DFT results

Compound	Symmetry	Case	Theory	Remark	Result
monoclinic Na3ScF6	-	F_i	r²SCAN with HSE06 band edges	-	number of unpaired electrons in the +1 charge state 0.00; number of unpaired electrons in the 0 charge state 1; number of unpaired electrons in the -1 charge state 0.00
Cu2In2TeS3	#5	In_Cu, at the allowed chemical potentials that minimize its formation energy	r²SCAN with HSE06 band edges	further charges may be stable	formation energy with the Fermi level at midgap 0.59 eV
Zr6FeTe2	P-62m	-	DFT-r2SCAN	-	magnetization M 0.15 μ_B/atom
LuNiGa4	Cmcm	(112) surface, ending in Ga over Ni	DFT-r2SCAN	-	γ_surf 1.07 J/m^2
Ir6Sn5B2 (10-11)	#189	terminated by a half-occupied layer of Sn over Ir	DFT-r2SCAN	-	work function 4.69 eV
EuPd2Sb2	P4/nmm	(101) surface, ending in half a plane of Eu over PdSb	DFT-r2SCAN	-	γ_surf 0.76 J/m^2
MnGa12 (110)	#229	terminated by Ga over Ga	DFT-r2SCAN	-	work function 4.55 eV
Bi25GaO39	#1	H_i, at the allowed chemical potentials that minimize its formation energy	r²SCAN with HSE06 band edges	-	formation energy with the Fermi level at midgap 0.33 eV
Sr2YRuO6	P21/c	(10-1) surface, ending in O over O and O	DFT-r2SCAN	-	γ_surf 1.33 J/m^2
V3B2	P4/mbm	(110) surface, ending in V over 2 V and, on the other side, ending in B over V2B2	DFT-r2SCAN	-	mean specific surface energy 4.08 J/m^2; azimuthally averaged mean surface stress (tensile > 0) 3.1 N/m
K4(H6TeO6)(P4O12)·2H2O (11-2)	#15	terminated by H (out of H2O3) over O (out of K2HO2), O, H, K2HO (out of K2HO2), KO2P, HO3 (out of H2O3) and P, from the bulk band edges	DFT-r2SCAN	-	valence band maximum below the vacuum level 6.92 eV
C	Fd-3m	As migration by the interstitial mechanism, diamond-cubic, charge +1, unpaired electrons: 2	DFT-HSE06	If the spin changes on the way, to 0 unpaired electrons, the barrier in r2SCAN could be as low as 7.98 eV; If the spin changes on the way, to 0 unpaired electrons, the barrier in HSE06 could be as low as 7.86 eV	ΔE_m for 3D migration 8.40 eV